At the PBEsol level, a thin film exposing the (110) face of Al2CoMn (about 8 Å thick, with Sn for the outermost Al) shows a density of electronic states g(E) within roughly 0.2 eV on either side of the Fermi level of 0.726 states/eV per atom, a degree of spin polarisation around E_F of 4.11 % and a max. atomic spin moment m_s of 2.392 Bohr magnetons.
According to PET-OMAD-S (machine-learned potential), the (10-10) surface plane of AlMg [R-3m, No. 166] (9.6 Å film) has a γ_surf of 0.76 J/m2.
At the rev-vdW-DF2 level, an ultrathin sheet of Ge2SbScSe5 [P3m1, No. 156] (1 layer) shows a calculated band gap of 0.77 eV.
At the PBE level, AuInSn [C2/m, No. 12] shows a density of electronic states g(E) within roughly 0.2 eV on either side of the Fermi level of 0.390 states/eV per atom.
According to PBE+D3(BJ), a neutral platinum-site vacancy (V_{Pt}) in PtSSe [P21/m, No. 11] (24-atom cell) has an average outward displacement of the defect's nearest neighbors of 0.053 angstrom and a displacement d_max of the most displaced host atom of 0.388 angstrom.
At the PBEsol level, a germanium-for-silicon substitution (Ge_{Si}) (site 1 of 4) in IrSi4Ti3 [Pm, No. 6] (1 in 16) shows an a of 4.904 angstrom, a length of lattice vector b of 3.773 angstrom, a cell parameter along the c axis of 6.140 angstrom, a mean dopant–neighbour distance over the 9 closest atoms of 2.582 angstrom and a lattice volume change on a per-atom basis of 0.505 %.
At the PBEsol level, the (11-20) surface of MoP [P-6m2] (9.7 Å film) shows a workfunction of 4.62 eV.
At the MACE-MPA-0 (machine-learned potential) level, a neutral nitrogen-site vacancy (V_{N}) in boron nitride [Fmm2, No. 42] (24-atom cell, B-rich) (remark: doubtful: it includes the strain energy of another functional's geometry) shows a formation enthalpy of 3.86 eV.
According to PBEsol, the (10-10) surface plane of ordered Si0.5Ge0.5 [R-3m, No. 166] (4.6 Å film, hydrogen-capped) has an E_vac − E_CBM of 3.09 eV.
According to PBEsol, the (11-20) surface plane of ordered Hf0.5Zr0.5 [P-6m2, No. 187] (4.8 Å film) (remark: doubtful: it includes the strain energy of another functional's geometry) has a γ_surf of 1.91 J/m2.
At the SevenNet-0 (machine-learned potential) level, AgCuSn [I4/mmm, No. 139] shows a ΔH_f of 0.00 eV/atom.
At the PET-MAD-S 1.6 (machine-learned potential) level, Ag3PbSi2Y3 [P-6, No. 174] shows a VRH shear modulus G of 45.01 GPa, a modulus of elasticity (Hill average) of 114.7 GPa, a highest Gamma-point phonon wavenumber of the calculated cell of 273.1 1/cm, a mixing energy relative to YAgPb and YAgSi in the P-62m structure of 22.2 meV atom⁻¹, a ν (Hill average) of 0.274 and a longitudinal wave velocity of the polycrystalline aggregate of 4.437 km s⁻¹.
According to PBEsol, a nitrogen-for-carbon substitution (N_{C}) in ordered Sn0.5Si0.5C [P-4m2, No. 115] (6.25% N) has an a of 3.288 angstrom, a cell parameter along the c axis of 4.747 angstrom, a mean dopant–neighbour distance over the 4 closest atoms of 2.061 angstrom and a lattice volume change on a per-atom basis of -0.388 %.
According to r²SCAN+rVV10, the (010) surface of TiNbMo2 [Imm2] (8.8 Å film) has a density of electronic states g(E) within roughly 0.2 eV on either side of the Fermi level of 1.002 states/eV per atom.
At the HSE06@PBE level, alpha-B2O3 [P3121] shows a calculated largest spacing between adjacent energy levels near the Fermi level of 8.523 eV and a calculated HOMO-LUMO energy gap ΔE_HL of 8.523 eV. In experiments on it, the band gap is 9.0 eV (α, hexagonal).
According to PBEsol, a neutral Ta vacancy in TaTi3Si4 [Pmmm] (32-atom cell) has an average outward displacement of the defect's nearest neighbors of -0.065 angstrom and a displacement d_max of the most displaced host atom of 0.105 angstrom.
At the PBEsol level, ordered AlSb0.25As0.75 [P-43m, No. 215] shows a ρ of 3.860 g cm⁻³, an average nearest-neighbor distance of 2.499 angstrom, an a of 5.804 angstrom, an avg. distance from As to its 4 NNs of 2.484 angstrom and an avg. distance from Sb to its 4 NNs of 2.606 angstrom.
According to r2SCAN, the (11-20) surface plane of CoNi [P-6m2, No. 187] (8.6 Å film) has a density of electronic states g(E) within roughly 0.2 eV on either side of the Fermi level of 0.959 states/eV per atom, a degree of spin polarisation around E_F of -77.57 % and a max. atomic spin moment m_s of 2.093 Bohr magnetons.
At the PBE+D3(BJ) level, silicon(IV) selenide [P21/c, No. 14] shows a calculated largest spacing between adjacent energy levels near the Fermi level of 2.151 eV and a calculated HOMO-LUMO energy gap ΔE_HL of 2.151 eV. In experiments on SiSe2 (phase not stated), the band gap is 2.4 eV.
At the r2SCAN level, a thin film exposing the (100) face of TaW (about 11 Å thick) shows a calculated band gap of 0.00 eV.
According to GFN1-xTB (tight binding), CuAu-ordered GaAs0.5P0.5 [P-4m2, No. 115] has a mean atomic volume of 23.2 Å3/atom.
At the optB88-vdW level, the (100) surface plane of C49-titanium disilicide (5.3 Å film) (remark: doubtful: it includes the strain energy of another functional's geometry) shows a γ_surf of 2.15 J/m2.
At the PBE+D3(BJ) level, a phosphorus-for-sulfur substitution (P_{S}) (site 5 of 5) in Hf3S5Se [P3m1, No. 156] (1 in 20) shows an a of 3.617 angstrom, a cell parameter along the c axis of 17.29 angstrom, a mean dopant–neighbour distance over the 3 closest atoms of 2.561 angstrom and a lattice volume change on a per-atom basis of -1.027 %.
According to BLYP, a cadmium-for-gallium substitution (Cd_{Ga}) (next to 1 As and 3 P) in As2Ga2InP [P3m1, No. 156] (1 in 8) (remark: doubtful: it includes the strain energy of another functional's geometry) has an energy of substitution of 0.70 eV.